With r2SCAN, we obtain for substitutional Mg at the Ni site of the Σ5 (310)[001] symmetric tilt grain boundary in CsCl-type NiAl (solute concentration at the boundary of 1 atom/0.78 nm²) (remark: not checked against measurements) an E$_{seg}$,min (from a substitutional site in bulk NiAl, negative if bound) of -1.13 eV.